Computed values

We ran HSE06 (on a learned potential's structures, which DFT didn't relax again where its forces were small, with any size correction from that potential's own relaxations, and in HSE06's lattice) on trirutile-type magnesium tantalate and found that its HSE06-calculated migration energy Em of Cu_i along the easiest route is 0.48 eV.
We ran DFT-HSE06 on Cs4In3AlSi2P8 in C2 and found that its calculated Eg is 2.33 eV.